Simulation summary

Compound, Case, Functional, Remark, "E_seg^FS, substitutional solute from bulk TiSi2 to the TiSi2 fracture surface (negative = bound) [eV]"
Ru substituting for Si at the coincidence interface of C54 TiSi2(001) with Si-terminated 3C-SiC(111), "1 solute atom/0.59 nm², supercell matching 3:7 surface cells, rotation θ = 10.7°, ε(SiC) = 1.6%, 1%, with a < b < c", r2SCAN meta-GGA, "not checked against measurements; an idealized interface, with no sites tried inside the SiC; may depend strongly on the coverage", -2.43